DFT results

At the AM05 level, FeIr2Ge (No. 225) shows a net magnetization of 0.95 μB per atom.
According to rVV10, CoIrAl (No. 216) (spins 120° spiral) has a net magnetization of 0.00 μB per atom.
According to DFT-HSE06, TaFeNi2 (P4/mmm) has a net magnetization of 0.22 μB per atom.
According to DFT (LDA), VBr2I (No. 40) (spins up-down-up-down) has a net magnetization of 0.00 μB per atom.
According to DFT-HSE06, Cs2CuSnTeSe3 (No. 8) has a net magnetization of 0.12 μB per atom.
According to DFT-r2SCAN, Ca4RuO6 (No. 167) (-2.4% uniaxial strain along [0001]) has a net magnetization of 0.18 μB per atom.
According to DFT-PBEsol, LuVO3 (No. 62) (at 15 GPa) has a net magnetization of 0.40 μB per atom.
According to DFT-r2SCAN, Co4GeSi (P4/mmm) has a net magnetization of 0.43 μB per atom.